Relaxed structures from a DFT study of Si on P's site at the Ga core of the Lomer edge dislocation in GaP (F-43m)

They can include metastable forms and reference structures, such as a clean host or a free molecule. Learned potentials proposed many of the starting structures, and made any amorphous part.

The defect in the dipole's cell (Ga280P279Si, charge -1), relaxed in r2SCAN:
560
Lattice="19.1433 -19.3605 -1.9294 19.1434 19.3605 1.9258 0 0 15.4207" pbc="T T T"
Ga 19.17 -17.304 -0.002
P 17.366 -15.871 -0.002
P 21.183 -15.921 -0.002
Ga 19.655 -11.772 -0.002
Ga 23.49 -11.803 -0.003
Ga 15.912 -11.679 0.004
Ga 12.144 -11.503 0
P 25.491 -10.456 -0.003
P 21.591 -10.387 -0.003
P 10.207 -10.251 -0.004
P 14.086 -10.274 0.008
P 17.821 -10.338 -0.001
Ga 8.307 -6.412 -0.011
Ga 12.107 -6.412 -0.012
Ga 15.862 -6.309 -0.005
Ga 19.586 -6.22 -0.003
Ga 23.447 -6.208 -0.003
Ga 27.378 -6.126 -0.003
Ga 31.324 -6.127 -0.003
P 10.207 -5.142 0.012
P 6.466 -5.022 -0.004
P 13.948 -5.022 -0.005
P 17.652 -4.841 -0.003
P 21.466 -4.828 -0.002
P 25.354 -4.771 -0.003
P 33.348 -4.771 -0.003
P 29.351 -4.656 -0.003
Ga 8.996 -1.173 0.007
Ga 11.419 -1.174 0.007
Ga 5.329 -0.793 -0.003
Ga 15.085 -0.793 -0.005
Ga 1.473 -0.716 -0.001
Ga 18.942 -0.716 -0.002
Ga 22.829 -0.67 -0.002
Ga 35.873 -0.67 -0.003
Ga 26.781 -0.574 -0.003
Ga 31.921 -0.574 -0.003
P 18.791 -18.651 1.925
Ga 21.395 -14.554 1.926
Ga 17.585 -14.513 1.928
P 23.401 -13.197 1.925
P 19.542 -13.141 1.926
P 15.839 -13.003 1.93
Ga 10.207 -8.961 1.925
Ga 14.063 -8.967 1.926
Ga 17.818 -8.996 1.926
Ga 21.593 -8.997 1.925
Ga 25.482 -9.025 1.925
P 8.273 -7.701 1.924
P 12.141 -7.701 1.923
P 15.944 -7.624 1.925
P 19.686 -7.59 1.925
P 23.528 -7.612 1.925
P 27.417 -7.564 1.925
Ga 10.207 -3.883 1.933
Ga 6.585 -3.717 1.923
Ga 13.83 -3.717 1.922
Ga 17.457 -3.484 1.924
Ga 21.28 -3.453 1.925
Ga 25.221 -3.372 1.925
Ga 33.482 -3.373 1.924
Ga 29.351 -3.224 1.925
P 8.454 -2.422 1.929
P 11.961 -2.422 1.929
P 4.923 -2.128 1.927
P 15.491 -2.128 1.925
P 19.28 -2.067 1.925
P 23.142 -2.034 1.925
P 35.56 -2.034 1.924
P 27.151 -1.928 1.925
P 31.551 -1.929 1.924
Ga 7.852 1.839 1.93
Ga 12.562 1.839 1.929
Ga 3.885 2.012 1.927
Ga 16.53 2.012 1.926
Ga 20.388 2.057 1.925
Ga 24.174 2.119 1.925
Ga 34.527 2.119 1.924
Ga 27.7 2.577 1.925
Ga 31 2.575 1.925
P 10.207 2.989 1.928
P 5.983 3.338 1.93
P 14.431 3.337 1.929
P 18.375 3.44 1.926
P 22.191 3.49 1.926
P 25.757 3.772 1.925
P 32.943 3.77 1.924
P 29.351 4.121 1.924
Ga 8.267 7.415 1.926
Ga 12.148 7.415 1.926
Ga 16.068 7.557 1.926
Ga 19.903 7.588 1.926
Ga 23.645 7.683 1.931
Ga 27.414 7.858 1.926
P 10.207 8.882 1.926
P 14.067 8.904 1.926
P 17.966 8.973 1.926
P 21.737 9.023 1.926
P 25.472 9.087 1.934
Ga 19.972 13.14 1.925
Ga 23.696 13.052 1.922
Ga 16.112 13.152 1.926
P 18.092 14.533 1.926
P 21.905 14.519 1.925
Ga 19.172 -17.306 3.853
P 17.368 -15.876 3.853
P 21.184 -15.922 3.853
Ga 19.653 -11.772 3.853
Ga 23.489 -11.803 3.854
Ga 15.906 -11.671 3.854
Ga 12.144 -11.505 3.854
P 25.49 -10.456 3.853
P 21.59 -10.387 3.853
P 10.207 -10.252 3.854
P 14.077 -10.261 3.854
P 17.818 -10.337 3.854
Ga 8.298 -6.417 3.855
Ga 12.116 -6.416 3.854
Ga 15.864 -6.31 3.854
Ga 19.586 -6.221 3.853
Ga 23.446 -6.208 3.853
Ga 27.378 -6.126 3.853
Ga 31.324 -6.127 3.852
P 10.207 -5.159 3.854
P 6.464 -5.021 3.854
P 13.951 -5.022 3.854
P 17.652 -4.84 3.853
P 21.465 -4.828 3.853
P 25.353 -4.771 3.852
P 33.349 -4.771 3.852
P 29.351 -4.656 3.852
Ga 8.996 -1.186 3.854
Ga 11.418 -1.186 3.854
Ga 5.328 -0.792 3.855
Ga 15.086 -0.792 3.853
Ga 1.474 -0.717 3.855
Ga 18.941 -0.717 3.853
Ga 22.828 -0.671 3.853
Ga 35.874 -0.671 3.852
Ga 26.781 -0.575 3.852
Ga 31.922 -0.575 3.852
P 7.425 0.521 3.855
P 12.989 0.521 3.854
P 3.521 0.665 3.855
P 16.893 0.665 3.853
P 20.768 0.709 3.852
P 24.655 0.783 3.853
P 34.047 0.783 3.851
P 28.229 1.294 3.852
P 30.47 1.292 3.852
Ga 10.207 4.452 3.854
Ga 6.146 4.72 3.855
Ga 14.269 4.72 3.854
Ga 18.163 4.807 3.854
Ga 21.973 4.848 3.856
Ga 25.659 5.094 3.853
Ga 33.041 5.092 3.853
Ga 29.351 5.368 3.853
P 8.246 5.972 3.854
P 12.169 5.972 3.854
P 16.156 6.164 3.854
P 20.015 6.22 3.854
P 23.718 6.359 3.857
P 27.418 6.571 3.853
P 31.283 6.571 3.853
Ga 10.208 10.326 3.854
Ga 14.076 10.335 3.854
Ga 17.965 10.363 3.854
Ga 21.74 10.365 3.853
Ga 25.495 10.393 3.853
P 16.03 11.748 3.854
P 23.614 11.736 3.852
P 12.141 11.797 3.854
P 19.871 11.77 3.853
Ga 18.278 15.908 3.853
Ga 22.1 15.876 3.852
P 20.278 17.294 3.853
P 18.79 -18.651 5.781
Ga 21.396 -14.555 5.781
Ga 17.585 -14.513 5.779
P 23.404 -13.2 5.78
P 19.543 -13.142 5.78
P 15.839 -13.003 5.777
Ga 10.207 -8.961 5.784
Ga 14.063 -8.967 5.782
Ga 17.818 -8.996 5.782
Ga 21.593 -8.997 5.781
Ga 25.482 -9.025 5.781
P 8.273 -7.701 5.785
P 12.141 -7.701 5.785
P 15.944 -7.624 5.782
P 19.686 -7.59 5.781
P 23.528 -7.612 5.78
P 27.417 -7.564 5.78
Ga 10.207 -3.883 5.776
Ga 6.585 -3.717 5.786
Ga 13.83 -3.717 5.785
Ga 17.458 -3.484 5.782
Ga 21.28 -3.452 5.781
Ga 25.221 -3.372 5.78
Ga 33.482 -3.373 5.78
Ga 29.351 -3.223 5.78
P 8.454 -2.422 5.779
P 11.961 -2.422 5.779
P 4.923 -2.128 5.783
P 15.491 -2.128 5.782
P 19.28 -2.067 5.781
P 23.142 -2.034 5.781
P 35.56 -2.034 5.779
P 27.151 -1.928 5.78
P 31.551 -1.929 5.78
Ga 7.853 1.839 5.78
Ga 12.562 1.839 5.779
Ga 3.886 2.011 5.783
Ga 16.529 2.011 5.781
Ga 20.386 2.054 5.781
Ga 24.174 2.117 5.781
Ga 34.527 2.116 5.779
Ga 27.7 2.575 5.78
Ga 31 2.572 5.78
P 10.207 2.988 5.78
P 5.984 3.337 5.779
P 14.431 3.337 5.779
P 18.374 3.439 5.781
P 22.19 3.485 5.781
P 25.757 3.769 5.78
P 32.943 3.767 5.78
P 29.351 4.118 5.78
Ga 8.267 7.415 5.782
Ga 12.148 7.415 5.782
Ga 16.069 7.557 5.782
Ga 19.905 7.589 5.781
Ga 23.652 7.691 5.78
Ga 27.414 7.856 5.78
P 10.207 8.882 5.782
P 14.068 8.904 5.782
P 17.968 8.973 5.782
P 21.739 9.024 5.781
P 25.481 9.099 5.781
Ga 19.972 13.14 5.781
Ga 23.694 13.051 5.78
Ga 16.113 13.152 5.782
P 18.093 14.533 5.781
P 21.905 14.52 5.781
Ga 19.171 -17.304 7.709
P 17.366 -15.871 7.708
P 21.184 -15.922 7.708
Ga 19.655 -11.772 7.708
Ga 23.491 -11.805 7.708
Ga 15.912 -11.679 7.703
Ga 12.144 -11.503 7.708
P 25.491 -10.457 7.708
P 21.592 -10.388 7.708
P 10.207 -10.251 7.712
P 14.086 -10.274 7.7
P 17.821 -10.339 7.708
Ga 8.307 -6.412 7.721
Ga 12.107 -6.412 7.72
Ga 15.862 -6.309 7.712
Ga 19.586 -6.22 7.709
Ga 23.447 -6.208 7.708
Ga 27.378 -6.126 7.708
Ga 31.324 -6.126 7.708
P 10.207 -5.142 7.697
P 6.466 -5.022 7.713
P 13.948 -5.022 7.713
P 17.652 -4.841 7.709
P 21.466 -4.828 7.708
P 25.354 -4.771 7.708
P 33.348 -4.771 7.708
P 29.351 -4.656 7.708
Ga 8.996 -1.174 7.702
Ga 11.419 -1.174 7.702
Ga 5.329 -0.793 7.713
Ga 15.085 -0.793 7.712
Ga 1.473 -0.716 7.711
Ga 18.941 -0.716 7.709
Ga 22.828 -0.67 7.708
Ga 35.874 -0.67 7.707
Ga 26.781 -0.575 7.708
Ga 31.921 -0.575 7.708
P 7.421 0.528 7.703
P 12.993 0.528 7.702
P 3.522 0.664 7.71
P 16.893 0.664 7.708
P 20.768 0.71 7.709
P 24.656 0.784 7.709
P 34.046 0.783 7.707
P 28.229 1.294 7.708
P 30.47 1.292 7.708
Ga 10.207 4.448 7.71
Ga 6.149 4.714 7.71
Ga 14.266 4.713 7.71
Ga 18.162 4.806 7.709
Ga 21.973 4.848 7.706
Ga 25.659 5.093 7.707
Ga 33.041 5.092 7.707
Ga 29.351 5.368 7.707
P 8.246 5.97 7.709
P 12.168 5.97 7.709
P 16.153 6.16 7.709
P 20.015 6.219 7.708
P 23.717 6.359 7.704
P 27.418 6.571 7.707
P 31.283 6.571 7.707
Ga 10.208 10.326 7.71
Ga 14.076 10.335 7.71
Ga 17.965 10.363 7.709
Ga 21.74 10.365 7.709
Ga 25.495 10.393 7.709
P 16.03 11.748 7.709
P 23.614 11.736 7.709
P 12.141 11.797 7.71
P 19.871 11.771 7.709
Ga 18.278 15.908 7.709
Ga 22.1 15.876 7.71
P 20.278 17.294 7.709
P 18.79 -18.65 9.636
Ga 21.395 -14.554 9.636
Ga 17.583 -14.51 9.636
P 23.404 -13.201 9.635
P 19.543 -13.141 9.636
P 15.838 -12.998 9.636
Ga 14.07 -8.978 9.624
Ga 17.82 -8.995 9.635
Ga 21.596 -8.998 9.635
Ga 25.483 -9.025 9.635
Ga 10.207 -8.945 9.638
P 8.253 -7.717 9.634
P 12.16 -7.717 9.634
P 15.947 -7.627 9.637
P 19.69 -7.591 9.636
P 23.53 -7.613 9.635
P 27.417 -7.564 9.635
Ga 10.207 -3.885 9.646
Ga 6.596 -3.717 9.648
Ga 13.819 -3.717 9.647
Ga 17.458 -3.483 9.638
Ga 21.282 -3.452 9.636
Ga 25.222 -3.372 9.635
Ga 33.481 -3.373 9.635
Ga 29.351 -3.223 9.635
P 8.455 -2.408 9.615
P 11.96 -2.408 9.615
P 4.925 -2.133 9.639
P 15.489 -2.132 9.637
P 19.281 -2.067 9.636
P 23.143 -2.033 9.636
P 35.559 -2.034 9.635
P 27.152 -1.927 9.636
P 31.551 -1.929 9.635
Ga 7.856 1.828 9.639
Ga 12.559 1.827 9.638
Ga 3.886 2.01 9.639
Ga 16.529 2.01 9.637
Ga 20.387 2.057 9.636
Ga 24.174 2.119 9.636
Ga 34.527 2.118 9.634
Ga 27.7 2.577 9.635
Ga 31 2.575 9.635
P 10.207 2.984 9.637
P 5.987 3.331 9.637
P 14.427 3.331 9.637
P 18.373 3.439 9.636
P 22.191 3.489 9.636
P 25.757 3.771 9.636
P 32.943 3.77 9.635
P 29.351 4.121 9.636
Ga 8.267 7.414 9.637
Ga 12.147 7.414 9.637
Ga 16.067 7.555 9.637
Ga 19.903 7.588 9.636
Ga 23.645 7.683 9.63
Ga 27.414 7.858 9.634
P 10.207 8.882 9.637
P 14.067 8.904 9.637
P 17.966 8.972 9.636
P 21.737 9.022 9.635
P 25.472 9.087 9.627
Ga 19.972 13.14 9.637
Ga 23.696 13.052 9.639
Ga 16.112 13.152 9.637
P 18.092 14.533 9.637
P 21.905 14.52 9.637
Ga 19.171 -17.304 11.564
P 17.366 -15.871 11.564
P 21.184 -15.922 11.563
Ga 19.653 -11.771 11.563
Ga 23.49 -11.805 11.563
Ga 15.905 -11.67 11.564
Ga 12.143 -11.496 11.564
P 25.491 -10.457 11.563
P 21.591 -10.388 11.563
P 14.08 -10.26 11.564
P 17.819 -10.337 11.564
P 10.207 -10.245 11.565
Ga 8.302 -6.418 11.565
Ga 12.113 -6.417 11.565
Ga 15.878 -6.303 11.564
Ga 19.597 -6.221 11.563
Ga 23.451 -6.208 11.563
Ga 27.379 -6.126 11.563
Ga 31.323 -6.126 11.563
Si 10.207 -5.158 11.565
P 6.449 -5.036 11.565
P 13.966 -5.036 11.564
P 17.67 -4.841 11.564
P 21.474 -4.827 11.563
P 25.357 -4.77 11.563
P 33.345 -4.771 11.563
P 29.351 -4.656 11.563
Ga 8.997 -1.206 11.565
Ga 11.418 -1.206 11.565
Ga 5.331 -0.795 11.566
Ga 15.082 -0.795 11.564
Ga 1.474 -0.716 11.566
Ga 18.941 -0.716 11.564
Ga 22.828 -0.67 11.563
Ga 35.874 -0.67 11.562
Ga 26.781 -0.574 11.563
Ga 31.921 -0.574 11.563
P 7.431 0.512 11.565
P 12.983 0.512 11.564
P 3.523 0.663 11.566
P 16.891 0.663 11.564
P 20.768 0.71 11.564
P 24.656 0.784 11.564
P 34.046 0.784 11.562
P 28.229 1.295 11.563
P 30.47 1.293 11.563
Ga 10.207 4.446 11.565
Ga 6.149 4.713 11.565
Ga 14.266 4.713 11.564
Ga 18.163 4.806 11.564
Ga 21.975 4.851 11.564
Ga 25.66 5.097 11.563
Ga 33.04 5.095 11.563
Ga 29.351 5.372 11.563
P 8.246 5.969 11.565
P 12.168 5.969 11.564
P 16.153 6.159 11.564
P 20.015 6.22 11.564
P 23.719 6.364 11.563
P 27.418 6.575 11.564
P 31.284 6.575 11.563
Ga 10.207 10.326 11.564
Ga 14.075 10.335 11.564
Ga 17.962 10.362 11.564
Ga 21.738 10.366 11.563
Ga 25.487 10.383 11.551
P 16.028 11.747 11.564
P 23.611 11.734 11.564
P 12.141 11.797 11.564
P 19.867 11.77 11.564
Ga 18.277 15.908 11.565
Ga 22.1 15.877 11.566
P 20.276 17.294 11.564
P 18.79 -18.65 13.492
Ga 21.395 -14.554 13.491
Ga 17.583 -14.51 13.491
P 23.404 -13.2 13.49
P 19.542 -13.14 13.491
P 15.838 -12.998 13.492
Ga 14.07 -8.978 13.504
Ga 17.82 -8.995 13.492
Ga 21.595 -8.997 13.491
Ga 25.483 -9.025 13.49
Ga 10.207 -8.945 13.491
P 8.254 -7.717 13.496
P 12.16 -7.717 13.495
P 15.947 -7.627 13.491
P 19.69 -7.591 13.491
P 23.53 -7.613 13.49
P 27.417 -7.564 13.49
Ga 10.207 -3.884 13.484
Ga 6.596 -3.717 13.482
Ga 13.819 -3.717 13.482
Ga 17.458 -3.483 13.489
Ga 21.282 -3.452 13.491
Ga 25.222 -3.372 13.49
Ga 33.481 -3.372 13.49
Ga 29.351 -3.223 13.49
P 8.454 -2.407 13.514
P 11.96 -2.409 13.514
P 4.925 -2.133 13.492
P 15.489 -2.132 13.491
P 19.282 -2.066 13.492
P 23.143 -2.033 13.491
P 35.559 -2.033 13.49
P 27.152 -1.927 13.491
P 31.551 -1.928 13.49
Ga 7.856 1.828 13.491
Ga 12.559 1.828 13.49
Ga 3.886 2.01 13.492
Ga 16.529 2.01 13.491
Ga 20.387 2.057 13.491
Ga 24.174 2.12 13.491
Ga 34.527 2.119 13.49
Ga 27.7 2.578 13.49
Ga 31 2.576 13.49
P 10.207 2.984 13.493
P 5.987 3.331 13.492
P 14.427 3.331 13.492
P 18.374 3.439 13.492
P 22.191 3.49 13.491
P 25.756 3.772 13.491
P 32.943 3.771 13.49
P 29.351 4.122 13.49
Ga 8.267 7.414 13.492
Ga 12.147 7.414 13.492
Ga 16.068 7.555 13.492
Ga 19.905 7.589 13.491
Ga 23.652 7.691 13.491
Ga 27.414 7.864 13.491
P 10.207 8.882 13.492
P 14.067 8.904 13.492
P 17.966 8.972 13.492
P 21.738 9.024 13.491
P 25.477 9.1 13.491
Ga 19.961 13.14 13.491
Ga 23.68 13.057 13.491
Ga 16.108 13.152 13.492
P 18.084 14.533 13.492
P 21.888 14.52 13.491
P 7.421 0.528 15.427
P 12.993 0.528 15.427
P 3.521 0.664 15.421
P 16.893 0.665 15.419
P 20.769 0.711 15.419
P 24.656 0.784 15.419
P 34.046 0.784 15.417
P 28.229 1.295 15.418
P 30.47 1.293 15.418
Ga 10.207 4.448 15.419
Ga 6.148 4.714 15.419
Ga 14.266 4.714 15.419
Ga 18.163 4.807 15.419
Ga 21.975 4.851 15.419
Ga 25.66 5.097 15.418
Ga 33.04 5.095 15.418
Ga 29.351 5.372 15.418
P 8.246 5.97 15.42
P 12.168 5.97 15.42
P 16.153 6.16 15.419
P 20.015 6.22 15.419
P 23.719 6.364 15.419
P 27.417 6.575 15.417
P 31.284 6.575 15.417
Ga 10.208 10.326 15.42
Ga 14.075 10.335 15.419
Ga 17.963 10.363 15.419
Ga 21.738 10.365 15.419
Ga 25.487 10.383 15.431
P 16.028 11.747 15.419
P 23.611 11.734 15.418
P 12.141 11.797 15.419
P 19.868 11.77 15.419
Ga 18.276 15.908 15.419
Ga 22.1 15.877 15.417
P 20.276 17.294 15.419
